Within PET-MAD-S 1.6 (machine-learned potential), cadmium pyroantimonate (C2/m) (remark: without LO-TO splitting) is found to have an ω_max(Γ) of 856 cm-1.